DFT results

GaAs, pair made of O incorporated on the As sublattice and Sn incorporated on the Ga sublattice, charge +1, spin 1/2, about C3v symmetry, nucleus: As with 4 Ga at 2.44 to 2.46 Å, 4.81 Å from the atom with the most spin, mean of 3 alike / PBEsol on HSE06 geometries (remark: this charge is never the stable one; rough, as it's sensitive to the k-mesh) / ⁷⁵As nuclear quadrupole coupling constant -5.74 MHz